Computed values

Within VASP (PBEsol with hybrid band edges), aluminum-doped 4H-SiC with a doping concentration of 10^19.6 cm⁻³, annealed at 1200 °C after growth at 2200 °C, an anion share of 1 and a hydrogen pressure of 10^−1 bar (remark: hydrogen from H2 or its compound with the anion, whichever gives it the lower chemical potential) is found to have a log10 of the holes per cm³ of 17.19, an acceptor level of 0.354 eV and a supersaturation of -0.620 eV.
Si, doped with 10^19.9 cm⁻³ Ga, grown at 1200 °C was studied in VASP (PBEsol), where its log10 of the holes per cm³ equals 19.90, its acceptor level equals 0.0362 eV, its log10 of the solubility per cm³ equals 20.35 and its supersaturation equals -0.174 eV.
Within HSE06 defect energies with mass action, WS2 (dopant: Ta, doping density: 10^20.35/cm³, growth: 700 °C at anion share 0.6) is found to have a log10 of the holes per cm³ of 19.57 and a supersaturation of -0.193 eV.
Within our DFT code (r2SCAN), 45% CdTe-alloyed ZnTe grown at T = 1000 °C and anion share 1 with doping levels of 10^20.3 cm⁻³ (Li) and 10^19.5 cm⁻³ (S) is found to have a log10 of the holes per cm³ of 20.23, a log10 of the compensating charge per cm³ of 18.73, a log10 of the solubility per cm³ of 21.00 and a supersaturation of -0.166 eV.
Within HSE (33% exact exchange) defect energies in mass action, CuI grown at 350 °C with anion share 1, incorporating 33% CuBr and 10^16.5 lithium atoms per cm³ is found to have a log10 of the holes per cm³ of 20.57 and a log10 of the compensating charge per cm³ of 13.67.
Within HSE06 defect energies with mass action, WSe2 (dopant: Nb, doping density: 10^20.7/cm³, growth: 1100 °C at anion share 0.65) is found to have a log10 of the holes per cm³ of 20.70, a log10 of the solubility per cm³ of 21.03 and a supersaturation of -0.228 eV.
GaAs:C ([C] = 10^19.5 cm⁻³, growth temperature 550 °C, anion share 0.8) was studied in VASP (PBEsol), where its log10 of the holes per cm³ equals 19.20, its log10 of the compensating charge per cm³ equals 18.72 and its supersaturation equals 1.78 eV.
Within our DFT code (r2SCAN), SnS (dopant: Na, doping density: 10^18.75/cm³, growth: 480 °C at anion share 1) is found to have a log10 of the holes per cm³ of 20.00, an acceptor level of 0.00141 eV, a log10 of the compensating charge per cm³ of 12.83 and a supersaturation of -0.378 eV.
GaAs (dopant: Be, doping density: 10^19.3/cm³, growth: 750 °C at anion share 0.6) was studied in our DFT code (r2SCAN), where its log10 of the holes per cm³ equals 19.30, its log10 of the compensating charge per cm³ equals 13.2, its log10 of the solubility per cm³ equals 20.64 and its supersaturation equals -0.656 eV.
Within our DFT code (r2SCAN), Si–5% Ge alloy with zinc doping of 10^15.4 cm⁻³, grown at 700 °C and a hydrogen partial pressure of 10^0 bar is found to have a log10 of the holes per cm³ of 15.41 and a supersaturation of 0.227 eV.
GaAs (dopant: Mg, doping density: 10^19.8/cm³, growth: 1000 °C at anion share 0.6) was studied in VASP (PBEsol), where its log10 of the holes per cm³ equals 19.80, its acceptor level equals 0.0202 eV, its log10 of the solubility per cm³ equals 19.99 and its supersaturation equals -0.101 eV.
Within VASP (PBEsol with hybrid band edges), GaSb, doped with 10^20.28 cm⁻³ Zn, grown at 700 °C with anion share 0.85 and 10^−0.5 bar of hydrogen, annealed at 550 °C is found to have a log10 of the holes per cm³ of 20.28, a log10 of the compensating charge per cm³ of 18.06, a log10 of the solubility per cm³ of 20.46 and a supersaturation of -0.115 eV.